Simulation summary

HfZrSbAs (P3m1) by PBEsol => average volume per atom 21 Å³ per atom
MnPd4Au (P-1) by HSE06 (remark: doubtful: it includes the strain energy of another functional's geometry) => formation energy per atom -0.4 eV per atom
Sn2Se (P6_3/mmc) by PBEsol => formation energy per atom -0.2 eV per atom
LaNi4Al3 (R-3m) by PET-OMat-S (machine-learned potential) (remark: without LO-TO splitting) => highest Γ-point phonon frequency 368 cm⁻¹